Simulation summary

DD-r2SCANH predicts that B on the Al site in Al1 As2 Ga3 Sb2 (Cmm2, No. 35) (substituted fraction x = 1/4) has a theoretical widest gap in the density of states around E<sub>F</sub> of 0.819 eV and a theoretical highest occupied to lowest unoccupied eigenvalue gap of 0.819 eV.
HSE gives the neutral Pd vacancy in Cs2 H2 Pd1 (I4/mmm, No. 139) (25-site supercell) a theoretical widest gap in the density of states around E<sub>F</sub> of 2.222 eV and a theoretical highest occupied to lowest unoccupied eigenvalue gap of 2.222 eV.
vdW-DF gives neutral Cu in an interstitial position in As2 B1 Ga1 (Fmm2, No. 42) (32-site supercell) a theoretical widest gap in the density of states around E<sub>F</sub> of 0.211 eV and a theoretical highest occupied to lowest unoccupied eigenvalue gap of 0.000 eV.
HSE predicts that Ga substituting for Sn in Cd3SnSe4 (I-42m) (1 in 4) has a theoretical widest gap in the density of states around E<sub>F</sub> of 0.455 eV and a theoretical highest occupied to lowest unoccupied eigenvalue gap of 0.000 eV.
DD-r2SCANH+SOC predicts that a neutral Ga-on-Al antisite in Al1 Ga3 P2 Sb2 (Pmm2, No. 25) (32-site supercell) has a theoretical widest gap in the density of states around E<sub>F</sub> of 0.805 eV and a theoretical highest occupied to lowest unoccupied eigenvalue gap of 0.805 eV.
r²SCAN predicts that a neutral vanadium-on-Li antisite in Li1 N2 V1 (I-42d, No. 122) (40-site supercell) has a theoretical widest gap in the density of states around E<sub>F</sub> of 1.422 eV and a theoretical highest occupied to lowest unoccupied eigenvalue gap of 0.000 eV.
GGA-PBEsol gives Te on the Se site (next to 4 Zn) in Cd2 S1 Se3 Zn2 (R3m, No. 160) (substituted fraction x = 1/12) a theoretical widest gap in the density of states around E<sub>F</sub> of 0.558 eV and a theoretical highest occupied to lowest unoccupied eigenvalue gap of 0.558 eV.
DSH gives a neutral Cd vacancy (site 2 of 3) in MgCd6ZnSe8 (P-42m) (32-atom cell) (remark: doubtful: the run may have ended in a false, metastable or unconverged electronic or spin state) a theoretical widest gap in the density of states around E<sub>F</sub> of 1.548 eV, a theoretical highest occupied to lowest unoccupied eigenvalue gap of 0.000 eV, a M<sub>tot</sub> per cell of 0.250 μB and a largest local magnetic moment (spin contribution) of 0.127 μB.